## KHgAs [P63/mmc, No. 194]
r²SCAN+rVV10 results
mean atoms-in-molecules (AIM) basin volume for K: 21.5 Å³
mean atoms-in-molecules (AIM) basin volume for Hg: 31.2 Å³
mean atoms-in-molecules (AIM) basin volume for As: 34.2 Å³